With r2SCAN, we obtain for PbSn₃Se₂S₂ (space group #123) (remark: doubtful: the cell and its end members may not have kept one structure) an enthalpy of mixing ΔH_mix from the Pm3̄m end members Sn₃PbSe₄ and Sn₃PbS₄ of 17.11 meV atom⁻¹.
Calculations on PbSn₃Se₃S (space group #123) with vdW-DF2 (remark: doubtful: the cell and its end members may not have kept one structure) yield an enthalpy of mixing ΔH_mix from the Pm3̄m end members Sn₃PbSe₄ and Sn₃PbS₄ of 8.660 meV atom⁻¹.